tetragonal CaCdBeSO₄F₄ (I-4m2, no. 119) was studied in r²SCAN, where its density equals 3.83 g/cm^3, its formation energy ΔEcp relative to the most competing phases equals 22 meV/atom and its energy of cohesion equals 4.74 eV/atom. Within r2SCAN+U+rVV10, rhombohedral V₂MgF₁₂ (R-3, no. 148) is found to have a density of 3.27 g/cm^3 and a formation energy ΔEcp relative to the most competing phases of -22 meV/atom. Within r²SCAN, base-centered orthorhombic (BCO) nitinol is found to have a density of 6.54 g/cm^3, an energy of cohesion of 5.07 eV/atom and a total DOS at the Fermi energy of 0.386 per eV per atom. In experiments on TiNi (phase not stated), the density is 6.45 g/cm³ (55-Nitinol, near-equiatomic). tetragonal CuCaSrO₂I₂ (P4nc, no. 104) was studied in optB88-vdW, where its density equals 4.79 g/cm^3, its formation energy ΔEcp relative to the most competing phases equals 37 meV/atom and its total DOS at the Fermi energy equals 0.16 per eV per atom. tetragonal SnMg₂SiAs₄ (I-4, no. 82) was studied in r2SCAN+rVV10, where its density equals 4.08 g/cm^3, its formation energy ΔEcp relative to the most competing phases equals 3 meV/atom and its energy of cohesion equals 3.42 eV/atom. Within r2SCAN+rVV10, rhombohedral NaGe₃₀MoTe₈Se₂₄ (R3m, no. 160) is found to have a density of 5.57 g/cm^3, a formation energy ΔEcp relative to the most competing phases of 95 meV/atom and an energy of cohesion of 3.50 eV/atom. monoclinic BeCu₂SiTe₄ (Pc, no. 7) was studied in r2SCAN+rVV10, where its density equals 5.67 g/cm^3, its formation energy ΔEcp relative to the most competing phases equals 13 meV/atom and its energy of cohesion equals 3.56 eV/atom. Within HSEsol, triclinic Sn₁₅TcGe₃₁Si₁₆O (P1, no. 1) is found to have a density of 5.06 g/cm^3 and a formation energy ΔEcp relative to the most competing phases of 155 meV/atom. Within r²SCAN, tetragonal MgTe₂O₅ (P4₂/nbc, no. 133) is found to have a density of 5.02 g/cm^3, a formation energy ΔEcp relative to the most competing phases of 14 meV/atom and an energy of cohesion of 4.16 eV/atom. Within r²SCAN, Ta7Nb2Au4C6 (P2/m) is found to have a density of 14.52 g/cm^3, a formation energy ΔEcp relative to the most competing phases of 43 meV/atom and a total DOS at the Fermi energy of 0.33 per eV per atom. Within r²SCAN, rhombohedral Sn₂Pt₁₅Ta₂Tm (R-3m, no. 166) is found to have a density of 19.06 g/cm^3, a formation energy ΔEcp relative to the most competing phases of 32 meV/atom and a total DOS at the Fermi energy of 0.34 per eV per atom. Within GGA-PBEsol, orthorhombic TaGaBaK₂N₄ (Pnna, no. 52) is found to have a density of 5.15 g/cm^3 and a formation energy ΔEcp relative to the most competing phases of 118 meV/atom. Within r²SCAN, Mo2Mn6Si2B3 (Pmmn) is found to have a density of 6.78 g/cm^3, a formation energy ΔEcp relative to the most competing phases of 79 meV/atom, an energy of cohesion of 4.85 eV/atom and a total DOS at the Fermi energy of 0.39 per eV per atom. V5Al17 (I4/mmm) was studied in r²SCAN, where its density equals 3.62 g/cm^3, its formation energy ΔEcp relative to the most competing phases equals 34 meV/atom, its energy of cohesion equals 4.11 eV/atom and its total DOS at the Fermi energy equals 0.17 per eV per atom. La2BiInO7 (Imma) was studied in r²SCAN, where its density equals 7.28 g/cm^3, its formation energy ΔEcp relative to the most competing phases equals -24 meV/atom and its energy of cohesion equals 5.43 eV/atom. hexagonal Si₄O₇Te (P-62c, no. 190) was studied in r²SCAN, where its density equals 2.34 g/cm^3, its formation energy ΔEcp relative to the most competing phases equals 65 meV/atom and its energy of cohesion equals 5.99 eV/atom. Within r²SCAN, half-Heusler lithium zinc nitride is found to have a density of 4.98 g/cm^3, a formation energy ΔEcp relative to the most competing phases of -96 meV/atom and an energy of cohesion of 3.00 eV/atom. As measured, it has a density of 4.61 g/cm³ (antifluorite type). rhombohedral Pb₃Ba₃KCl₁₃ (R3, no. 146) was studied in r²SCAN, where its density equals 3.87 g/cm^3, its formation energy ΔEcp relative to the most competing phases equals 54 meV/atom and its energy of cohesion equals 3.75 eV/atom. Within r²SCAN, hexagonal Zr₈CsSe₉ (P-6m2, no. 187) is found to have a density of 6.72 g/cm^3, an energy of cohesion of 5.35 eV/atom and a total DOS at the Fermi energy of 0.241 per eV per atom. InGaS3 (R3m) was studied in r2SCAN+rVV10, where its density equals 4.23 g/cm^3, its formation energy ΔEcp relative to the most competing phases equals 22 meV/atom and its energy of cohesion equals 3.76 eV/atom. Within r²SCAN, orthorhombic LuNdO₃ (Pnma, no. 62) is found to have a density of 8.52 g/cm^3 and a formation energy ΔEcp relative to the most competing phases of 12 meV/atom. Within r²SCAN, tetragonal CaBa₃F₈ (I4/mmm, no. 139) is found to have a density of 4.62 g/cm^3, a formation energy ΔEcp relative to the most competing phases of 38 meV/atom and an energy of cohesion of 5.41 eV/atom. Within r²SCAN, orthorhombic Al₄La₇Ge₆ (Cmmm, no. 65) is found to have a density of 5.83 g/cm^3, a formation energy ΔEcp relative to the most competing phases of 26 meV/atom, an energy of cohesion of 4.66 eV/atom and a total DOS at the Fermi energy of 0.33 per eV per atom. orthorhombic PtRbCs₅Te₂ (Amm2, no. 38) was studied in r2SCAN+rVV10, where its density equals 4.89 g/cm^3, its formation energy ΔEcp relative to the most competing phases equals 26 meV/atom and its energy of cohesion equals 2.61 eV/atom.